{"formula": "tetragonal Al₂TeSe₄", "sg": "I4/m, No. 87", "case": "Te_Se[0], 28-atom cell, from the pure elements", "xc": "optB88-vdW", "E_form [eV]": 0.7}
{"formula": "monoclinic LaH₂Cl", "sg": "C2/m, No. 12", "xc": "HSE06+D3", "cell parameter a [Å]": 6.902, "cell parameter along the b axis [Å]": 3.986, "unit-cell edge length c [Å]": 10.37, "mass density [g/cm³]": 4.214, "mean NN distance [Å]": 2.473, "mean Cl–neighbor distance (7 nearest neighbors) [Å]": 2.977}
{"formula": "Y4ScAlO9", "sg": "P21/c", "xc": "r2SCAN meta-GGA", "cell volume per atom [Å^3/atom]": 14}
{"formula": "triclinic Sc₂GeTe₄", "sg": "P1̄, No. 2", "xc": "DFT-LDA", "remark": "doubtful: it includes the strain energy of another functional's geometry", "formation energy per atom [eV/atom]": -0.9}
{"formula": "SmC3O6H3", "sg": "R3m", "case": "neutral O interstitial, 26-atom cell, from the pure elements", "xc": "MACE-MPA-0 (machine-learned potential)", "remark": "doubtful", "E_form [eV]": -2.2}
{"formula": "orthorhombic intermetallic IrGaAl₄", "sg": "Fddd, No. 70", "case": "Ru_Ir, 1 in 4", "xc": "PET-OMat-S (machine-learned potential)", "energy of substitution [eV]": 1.2}
{"formula": "tetragonal intermetallic ZrTiCu (1 0 0)", "sg": "P4/nmm, No. 129", "case": "7.6 Å film", "xc": "HSE06 hybrid DFT", "DOS near E_F (about ±0.2 eV) [states/eV per atom]": 0.758}
{"formula": "BeZnS2", "sg": "Cm", "case": "(11-20) surface, 5.4 Å film", "xc": "HSEsol", "theoretical direct gap E_g,dir [eV]": 3.382}
{"formula": "SnTeS₄", "case": "Bi_Sn in a sheet, 1 in 12", "xc": "HISS", "theoretical largest spacing between adjacent energy levels near the Fermi level [eV]": 1.534, "max. atomic spin moment m_s [μB]": 0.062}
{"formula": "orthorhombic Pb₂SBr₂", "sg": "Cmcm, No. 63", "case": "two-dimensional crystal, 1 layer", "xc": "rev-vdW-DF2", "formation energy per atom [eV/atom]": -0.8}
{"formula": "hexagonal scandium indium selenide Sc₂InSe (112̄0)", "sg": "P6₃/mmc, No. 194", "case": "5.4 Å film", "xc": "BEEF-vdW", "DOS near E_F (about ±0.2 eV) [states/eV per atom]": 1.002}
{"formula": "monoclinic calcium thallium bromide CaTl₂Br₄ (1 0 0)", "sg": "C2/m, No. 12", "case": "12.2 Å film", "xc": "HSE06 hybrid DFT", "IP [eV]": 6.8}
{"formula": "tetragonal silver silicide Ag₄Si", "sg": "P4̄2₁c, No. 114", "xc": "r2SCAN meta-GGA", "DOS near E_F (about ±0.2 eV) [states/eV per atom]": 0.085}
{"formula": "tetragonal cesium sodium lithium telluride Cs₂NaLiTe₂", "sg": "P4̄m2, No. 115", "xc": "HSE06 hybrid DFT", "theoretical band-gap energy [eV]": 3.1}
{"formula": "orthorhombic potassium gold selenide KAuSe", "sg": "Cmcm, No. 63", "xc": "TPSS", "remark": "doubtful: it includes the strain energy of another functional's geometry", "formation energy per atom [eV/atom]": -0.7}
{"formula": "tetragonal intermetallic Ca₂Pt₃CuAl₄", "sg": "P4̄m2, No. 115", "case": "Ca_Pt[0] (5-fold site), 30-atom cell", "xc": "HSE12", "DOS near E_F (about ±0.4 eV) [states/eV per atom]": 0.347}
{"formula": "Ba2GeO2Te2", "sg": "P21/m", "case": "(010) surface, 6.4 Å film", "xc": "r2SCAN meta-GGA", "CBM depth below vacuum [eV]": 2.8}
{"formula": "tetragonal intermetallic Ba₂AuAg₃Sn₄", "sg": "P4̄m2, No. 115", "xc": "DFT (PBEsol)", "remark": "doubtful: it relaxed to a cell whose proportions differ from the given one's by over 8%", "DOS near E_F (about ±0.4 eV) [states/eV per atom]": 0.477}
{"formula": "monoclinic potassium cadmium tin phosphide K₂Cd₃SnP₄ (0 1 0)", "sg": "Cm, No. 8", "case": "8.6 Å film", "xc": "BEEF-vdW", "CBM depth below vacuum [eV]": 3.9}
{"formula": "AlPS4", "sg": "C2/m", "case": "neutral S vacancy (3-fold site), 48-atom cell", "xc": "r2SCAN+D3(BJ)", "maximum atomic displacement in the host lattice [Å]": 0.438}
{"formula": "B11 AuTi", "sg": "P4/nmm, No. 129", "case": "Ag_Au, 12.5% Ag", "xc": "mBEEF", "DOS near E_F (about ±0.4 eV) [states/eV per atom]": 0.545}
{"formula": "Mg5Pt2", "sg": "C2/c", "case": "(001) surface, 11.2 Å film", "xc": "mTASK", "DOS near E_F (about ±0.2 eV) [states/eV per atom]": 0.351}
{"formula": "Pt3AuSb8", "sg": "R-3", "case": "Sn substituting for Sb (next to 1 Au, 2 Pt and 1 Sb), 1 in 16", "xc": "r2SCAN meta-GGA", "DOS near E_F (about ±0.4 eV) [states/eV per atom]": 0.239}
{"formula": "tetragonal calcium gold antimonide Ca₄Au₃Sb", "sg": "I4/mmm, No. 139", "xc": "r2SCAN+SOC", "DOS near E_F (about ±0.4 eV) [states/eV per atom]": 0.402}
{"formula": "Zr5Mo", "sg": "P4/mmm", "case": "(101) surface, 9.5 Å film", "xc": "DFT (PBEsol)", "theoretical band-gap energy [eV]": 0.0}
{"formula": "tetragonal Rh₂Sr₂GeSi", "sg": "P4mm, No. 99", "case": "Siᵢ[0], 24-atom cell, from the pure elements", "xc": "SevenNet-l3i5 (machine-learned potential)", "remark": "doubtful: it relaxed to a cell whose proportions differ from the given one's by over 8%", "E_form [eV]": 0.9}
{"formula": "orthorhombic BiCuSF₂", "sg": "Cmcm, No. 63", "xc": "r2SCAN meta-GGA", "formation energy per atom [eV/atom]": -1.5}
{"formula": "orthorhombic ordered NbAs₀.₃₇₅P₀.₆₂₅", "sg": "Amm2, No. 38", "case": "O_P (site 4 of 4), 1 in 10", "xc": "SevenNet-l3i5 (machine-learned potential)", "energy of substitution [eV]": 0.4}
{"formula": "tetragonal strontium silver gallium silicide SrAg₂GaSi", "sg": "I4mm, No. 107", "xc": "HISS", "theoretical band-gap energy [eV]": 0.0}
{"formula": "tetragonal intermetallic TaCo₄Al₅ (1 0 1)", "sg": "P4/mmm, No. 123", "case": "11.1 Å film", "xc": "HSE06 hybrid DFT", "remark": "doubtful: it includes the strain energy of another functional's geometry", "surface energy [J/m^2]": 3.0}
{"formula": "tetragonal intermetallic V₂MoAu (1 1 0)", "sg": "P4/mmm, No. 123", "case": "6.6 Å film", "xc": "DFT (PBEsol)", "surface energy [J/m^2]": 2.3}
{"formula": "intermetallic TiCo", "case": "(001)-oriented film, about 8 Å thick", "xc": "HSE12", "DOS near E_F (about ±0.2 eV) [states/eV per atom]": 0.294}